DFT (r2SCAN) run on orthorhombic V₅SiC₂ (Cmcm) finished: volume = 11 Å³/atom
DFT (r2SCAN) run on Ti3C2P (P63/mmc), (10-10) surface (remark: on (10−10), O next to Ti, H to C and Ti) finished: barrier to splitting adsorbed H2O in r2SCAN = 0.55 eV, transition-state energy for splitting H2O in r2SCAN = -0.3 eV
DFT (r2SCAN) run on orthorhombic Ta₄SiTe₄ (Pbam) finished: shear modulus = 13 GPa, Young's modulus = 33 GPa
r2SCAN+rVV10 run on monoclinic MnAsS₃ (C2/m) finished: calculated band gap of a free layer = 1.57 eV
RPBE run on zinc-blende ZnS, (110) face finished: adsorption energy of H by RPBE = 1.68 eV
DFT (r2SCAN) run on TiV6W5 (Immm) finished: calculated band gap = 0.0 eV
r2SCAN+rVV10 run on Y3ZrO6 (R-3), (11-20) surface finished: surface energy = 1.3 J/m2
r2SCAN+rVV10 run on monoclinic Ag₂PbHgSe₃S (Cm) finished: density = 6.74 g/cm³, energy above competing phases = 117 meV/atom, cohesive energy = 2.84 eV/atom, states at Fermi level = 0.08 per eV per atom
r2SCAN+rVV10 run on orthorhombic Y₂Cu₂Ge₃ (Cmcm) finished: shear modulus = 71 GPa, Young's modulus = 174 GPa
DFT (r2SCAN) run on Nb2NiSi2 (Immm) finished: volume = 14 Å³/atom
hybrid DFT (HSE06) run on monoclinic Cu₂Al₂Se₃S (C2) finished: calculated least direct gap = 2.52 eV, calculated band gap with spin-orbit coupling = 2.49 eV
r2SCAN+rVV10 run on triclinic SbTe₂F₆ (P1̄), V_Te⁰ finished: change of the net moment by a vacancy = 0.00 μB